DFT results

| Formula | System | Functional | Remark | Result |
|---|---|---|---|---|
| bare (111)-oriented gold surface | ordered monolayer of the thiol C10H5F17S (R-SH → RS* + ½ H2, R = 1H,1H,2H,2H-perfluorodecyl), 2.29 molecules per square nanometre, with 1 in the computational cell | BEEF-vdW on rev-vdW-DF2 geometries | not checked against measurements; without the metal adatoms that real thiolates bind; without the herringbone reconstruction | reaction energy per molecule (from the uncoated surface and the gas, negative if favourable) -0.90 eV |
| bare (111)-oriented copper surface | ordered monolayer of the phosphonic acid C18H39O3P (R-PO(OH)2 → RPO3H* + ½ H2, R = octadecyl), 3.64 molecules per square nanometre, with 1 in the computational cell | r2SCAN+rVV10 on rev-vdW-DF2 geometries | not checked against measurements | reaction energy per molecule (from the uncoated surface and the gas, negative if favourable) -3.09 eV; work function of the uncoated surface 4.95 eV |